Simulation summary

We ran HSE06+D3 on Mn₂F₃I (Cm, No. 8) (remark: not the ground state) and found that its ρ_calc is 3.481 g cm⁻³, its avg. NN distance rNN is 2.139 Å, its lattice parameter a is 10.96 Å, its unit cell dimension b is 6.270 Å, its unit-cell parameter c is 4.230 Å and its β (conventional cell) is 105.3 deg.